Simulation summary

Q: What does r²SCAN+D3(BJ) give for In$_3$P$_2$As (P$\bar{3}$m1) (+1% [0001] uniaxial strain)?
A: The electronic density of states near the Fermi level (within about 0.2 eV) is 0.450 states/eV per atom.

Q: What does DFT (PBEsol) give for Sr$_2$NF (Fd$\bar{3}$m)?
A: The average ε$_∞$ is 4.798, the directionally averaged long-wavelength refractive index is 2.190 and the double refraction (n$_e$ − n$_o$) is 0.000.

Task: estimate the MACE-MPA-0 (machine-learned potential) result for Zr$_2$PdAu$_3$ (P4mm).
Answer: VRH shear modulus G 46.22 GPa, Hill-averaged Young's modulus 125.7 GPa, C$_{11}$ 161.2 GPa, C$_{12}$ 142.8 GPa, C$_{13}$ 114.4 GPa and C$_{33}$ 313.9 GPa

Task: estimate the rMS-RPBEl result for YRu$_2$GeSi (I4mm) ((001) biaxial strain, ε$_∥$ = +3%, ε$_⊥$ = 0) (remark: doubtful: the average over energy may be far from the value at the Fermi level itself, and can even change the other way).
Answer: electronic density of states near the Fermi level (within about 0.2 eV) 0.465 states/eV per atom

Task: estimate the DFT (PBEsol) result for Y$_4$Rh$_4$PbSi$_3$ (I4mm).
Answer: volume per atom 19.4 Å³/atom

Q: What does DFT (PBEsol) give for Cs$_6$B$_2$AsP$_3$ (P1)?
A: The ε$_s$ is 10.0.

Q: What does WC give for W$_2$Nb$_3$C$_5$ (P$\bar{6}$m2) (lattice parameters set to W$_2$Mo$_3$C$_5$ values)?
A: The electronic density of states near the Fermi level (within about 0.2 eV) is 0.475 states/eV per atom.

Task: estimate the PET-OMat-S (machine-learned potential) result for La3Y3Al2C2 (Fmmm).
Answer: Debye temperature Θ$_D$ from the average sound velocity 339.5 K

Q: What does DD-RSH-CAM give for AsOF (P$\bar{1}$)?
A: The computed lowest direct band-gap energy E$_{dir}$ is 6.608 eV.

Task: estimate the DFT (PBEsol) result for Ge$_7$Si$_3$ (Imm2).
Answer: volume per atom 21.9 Å³/atom

Q: What does DFT (PBEsol) give for ZrTi3Fe2Al6 (R3m)?
A: The electronic density of states near the Fermi level (within about 0.4 eV) is 1.033 states/eV per atom, the electron spin polarization in an energy window around E$_F$ is -6.60 %, the maximum zone-centre vibrational frequency of the computational cell is 530.0 cm^-1, the maximum local spin moment is 1.454 Bohr magnetons and the enthalpy of mixing ΔH$_{mix}$ from the R$\bar{3}$m end members Zr$_2$FeAl$_3$ and Ti$_2$FeAl$_3$ is 5.845 meV atom⁻¹.

Task: estimate the optPBE-vdW result for Ta$_2$V$_2$CN (Pm).
Answer: volume per atom 12.4 Å³/atom

Task: estimate the HSE06 hybrid DFT result for FrPtCl$_6$ (R$\bar{3}$m).
Answer: volume per atom 32.0 Å³/atom

Task: estimate the DFT (PBEsol) result for TaNbCo4Al6 (I4/mmm) (+0.5% biaxial strain in the (100) plane).
Answer: electronic density of states near the Fermi level (within about 0.4 eV) 0.526 states/eV per atom, strain energy E$_s$ 0.610 meV atom⁻¹ and mean in-plane normal stress in the tension-positive convention 1.502 GPa

Task: estimate the PET-OMat-S (machine-learned potential) result for Ti$_5$WGa$_2$ (I4/mmm).
Answer: bulk modulus 127 GPa

Q: What does HSE06 hybrid DFT give for Cu$_3$AsTe$_2$Se$_2$ (C2) (+3% [001] uniaxial strain)?
A: The strain energy E$_s$ is 3.004 meV atom⁻¹ and the uniaxial normal stress (compression negative) is 1.342 GPa.

Q: What does DFT-LDA give for Ti$_3$RhMnCo (I4/mmm)?
A: The net spin moment is 0.00 μB per atom.

Q: What does HSE06 hybrid DFT give for InGa3N3As (P3m1) (remark: without LO-TO splitting)?
A: The maximum zone-center phonon frequency (no LO-TO splitting) is 651 cm^-1.

Q: What does HSE06 hybrid DFT give for Sc4Cu3 (R-3m) (remark: doubtful: it includes the strain energy of another functional's geometry)?
A: The formation energy from the elements is -0.13 eV/atom.

Q: What does DFT (PBEsol) give for B$_6$AlP$_5$As$_2$ (R3m)?
A: The volume per atom is 13.0 Å³/atom.

Task: estimate the MACE-MPA-0 (machine-learned potential) result for In$_3$RhGa$_2$ (Immm) (lattice parameters set to Mg$_3$RhGa$_2$ values) (remark: doubtful: it relaxed to a cell whose proportions differ from the given one's by over 8%).
Answer: softest optical mode frequency at q = 0 (negative if unstable) 52.83 cm^-1

Q: What does DFT (PBEsol) give for Cu$_2$GaTlS$_4$ (I$\bar{4}$2m)?
A: The volume per atom is 19.9 Å³/atom.

Q: What does HSE06 hybrid DFT give for Pb$_3$O$_4$ (Pbam)?
A: The computed band-gap energy is 1.88 eV.
In the lab, Pb3O4 (red lead, P42/mbc) shows a band gap of 2.14 eV.

Q: What does DFT (PBEsol) give for La$_4$Ga$_2$Al (R$\bar{3}$m)?
A: The softest optical mode frequency at q = 0 (negative if unstable) is 51.12 cm^-1.

Q: What does r2SCAN meta-GGA give for BaCaHgF$_6$ (Imm2)?
A: The ε$_s$ is 9.7.

Task: estimate the r2SCAN meta-GGA result for Cu$_2$ZnGeSe$_3$Te (Cm).
Answer: average distance from Se to its 4 nearest neighbors 2.431 angstrom

Q: What does DFT (PBEsol) give for RbLi2Bi (Pmmn, orthorhombic)?
A: The VRH shear modulus G is 10.25 GPa, the Hill-averaged Young's modulus is 25.26 GPa, the maximum zone-centre vibrational frequency of the computational cell is 377.6 cm^-1, the ν$_{VRH}$ is 0.232, the longitudinal wave speed c$_L$ in a polycrystal is 2.637 km/s and the polycrystalline shear wave velocity is 1.557 km/s.

Task: estimate the WC result for rutile VO2 (P42/mnm) (at 4.5 GPa).
Answer: electronic density of states near the Fermi level (within about 0.2 eV) 0.502 states/eV per atom, electron spin polarization in an energy window around E$_F$ 85.55 % and maximum local spin moment 0.890 Bohr magnetons

Q: What does PET-OMat-S (machine-learned potential) give for NiAlPSe (R3m)?
A: The bulk modulus is 80 GPa.

Q: What does SevenNet-l3i5 (machine-learned potential) give for TaIrGe (F-43m) (+2.4% biaxial strain in the (110) plane)?
A: The volume per atom is 18.6 Å³/atom.

Task: estimate the rev-vdW-DF2 result for Mo$_3$S$_2$Se$_4$ (P$\bar{3}$m1).
Answer: volume per atom 19.4 Å³/atom

Task: estimate the WC result for ZnLi$_3$ (I4/mmm).
Answer: electronic density of states near the Fermi level (within about 0.2 eV) 0.391 states/eV per atom and Fermi velocity averaged over the Fermi surface 8.286 10⁵ m/s